compound, symmetry, system, theory, remark, ²⁹Si Fermi contact term [MHz], anisotropic HF interaction constant b for ²⁹Si (defined by A∥ = a + 2b) [MHz]
diamond cubic Si, Fd-3m, "interstitial C next to interstitial O, charge +1, spin 1/2, about Cs symmetry, nucleus: Si with 1 O at 1.77 Å, 1 C at 1.82 Å and 3 Si at 2.32 to 2.59 Å, 1.82 Å from the atom with the most spin, mean of 2 alike", DFT-HSE06, "sensitive to the k-mesh; rough, as it's sensitive to the k-mesh; the isotropic part lacks core polarization", 40.0, 0.91
beta-silicon nitride, -, "point defect Ti(Si), charge -1, spin 1/2, about Cs symmetry, nucleus: Si with 4 N at 1.67 to 1.76 Å, 2.97 Å from the atom with the most spin", r²SCAN on HSE06 geometries, the isotropic part lacks core polarization, -29.6, -0.94